Crystal, Space group, Functional, Energy of mixing from PbCdSnTe3 and PbCdSnSe3 in the Cm structure [meV/atom]
ordered PbCdSnTe0.5Se2.5, "Cm, #8", PBEsol, 2.150
PbCdSnTeSe2, "Cm, #8", PBEsol, 8.472
PbCdSnTe2Se, Cm, PBEsol, 14.39